First-principles data

rev-vdW-DF2 on r2SCAN+rVV10 geometries gives one NH3 molecule in borophosphosilicate glass (BPSG) with 3 B and 2 P atoms per 14 Si atoms (Si28B6P4O75 cell) (remark: not checked against measurements; the glass is a bond-switching model; in some cells a structure isn't fully relaxed) a ΔE_sol (free gas → lowest-energy site, negative if exothermic, median over 5 cells) of -0.99 eV.
r2SCAN on r2SCAN+rVV10 geometries gives one Kr atom in organosilicate glass (SiCOH) with two methyl groups to three Si (modelled as Si27C18O45H54) (remark: not checked against measurements; the glass is a bond-switching model) a ΔE_sol (free gas → lowest-energy site, negative if exothermic, median over 5 cells) of -0.03 eV.
rev-vdW-DF2 on r2SCAN+rVV10 geometries gives one H2 molecule in non-crystalline SiCN hydrogenated to 39 at.% H (cell formula Si36N22C28H54) (remark: not checked against measurements; the glass is a bond-switching model) a ΔE_sol (free gas → lowest-energy site, negative if exothermic, median over 5 cells) of -0.13 eV.
r2SCAN+rVV10 predicts that one CO molecule in Si32C16O48H32 model of organosilicate glass (SiCOH) in which one bridge in four is CH2 (remark: not checked against measurements; the glass is a bond-switching model) has a ΔE_sol (free gas → lowest-energy site, negative if exothermic, median over 5 cells) of -0.30 eV and a median solution energy over 5 cells with zero-point correction (most favourable site in each, relative to the free gas, negative if bound) of -0.27 eV.
r2SCAN on r2SCAN+rVV10 geometries predicts that one Cl2 molecule in a-SiOC (9 at.% C, H-free, Si42C10O64 supercell) (remark: not checked against measurements; the glass is a bond-switching model; for the intact gas, which may also react with the glass) has a ΔE_sol (free gas → lowest-energy site, negative if exothermic, median over 5 cells) of -0.24 eV.
PBE0-D3(BJ) on r2SCAN+rVV10 geometries gives one CO molecule in Si4O5N2 in the amorphous state (remark: not checked against measurements; a learned potential made the glass; for the intact gas, which may also react with the glass; in some cells a lower site may be missing) a ΔE_sol (free gas → lowest-energy site, negative if exothermic, median over 5 cells) of -0.16 eV.
PBE0-D3(BJ) on r2SCAN+rVV10 geometries gives one Cl2 molecule in organosilicate glass (SiCOH) with one methyl group to three Si (modelled as Si30C10O55H30) (remark: not checked against measurements; the glass is a bond-switching model) a ΔE_sol (free gas → lowest-energy site, negative if exothermic, median over 5 cells) of -0.49 eV.
rev-vdW-DF2 on r2SCAN+rVV10 geometries predicts that one Ne atom in AlN in the amorphous state (remark: not checked against measurements; a learned potential made the glass; in some cells counted from a lower form of the glass) has a ΔE_sol (free gas → lowest-energy site, negative if exothermic, median over 5 cells) of 1.21 eV.
r2SCAN on r2SCAN+rVV10 geometries gives one H2 molecule in Si3N4 in the amorphous state (remark: not checked against measurements; a learned potential made the glass; for the intact gas, which may also react with the glass) a ΔE_sol (free gas → lowest-energy site, negative if exothermic, median over 5 cells) of 0.18 eV.
rev-vdW-DF2 on r2SCAN+rVV10 geometries predicts that one triplet O2 molecule in amorphous SiO2 (densified) (remark: not checked against measurements; the glass is a bond-switching model; the search can miss sites where the gas takes an electron or reacts) has a ΔE_sol (free gas → lowest-energy site, negative if exothermic, median over 5 cells) of -0.03 eV.
rev-vdW-DF2 on r2SCAN+rVV10 geometries gives one N2 molecule in Ta2O5 in the amorphous state (remark: not checked against measurements; a learned potential made the glass) a ΔE_sol (free gas → lowest-energy site, negative if exothermic, median over 5 cells) of 0.24 eV.
PBE0-D3(BJ) on r2SCAN+rVV10 geometries gives one H2 molecule in hydrogenated amorphous carbon (a-C:H) with 36% H (modelled as C96H54) (remark: not checked against measurements; the glass is a bond-switching model) a ΔE_sol (free gas → lowest-energy site, negative if exothermic, median over 5 cells) of -0.14 eV.
rev-vdW-DF2 on r2SCAN+rVV10 geometries predicts that one Kr atom in F-doped silicon oxide (SiOF) with 7 at.% F (amorphous Si36F8O68 model) (remark: not checked against measurements; the glass is a bond-switching model) has a ΔE_sol (free gas → lowest-energy site, negative if exothermic, median over 5 cells) of -0.27 eV.
rev-vdW-DF2 on r2SCAN+rVV10 geometries predicts that one NH3 molecule in Si32P4O74 model of phosphosilicate glass with one phosphorus atom per eight silicon atoms (remark: not checked against measurements; the glass is a bond-switching model) has a ΔE_sol (free gas → lowest-energy site, negative if exothermic, median over 5 cells) of -0.72 eV.
PBE0-D3(BJ) on r2SCAN+rVV10 geometries gives one triplet O2 molecule in amorphous HfSiO4 (remark: not checked against measurements; a learned potential made the glass; the search can miss sites where the gas takes an electron or reacts) a ΔE_sol (free gas → lowest-energy site, negative if exothermic, median over 5 cells) of -0.22 eV.
rev-vdW-DF2 on r2SCAN+rVV10 geometries predicts that one Ar atom in methylated silica glass (SiCOH) with equal numbers of methyl groups and Si atoms (simulation cell Si22C22O33H66) (remark: not checked against measurements; the glass is a bond-switching model) has a ΔE_sol (free gas → lowest-energy site, negative if exothermic, median over 5 cells) of -0.16 eV.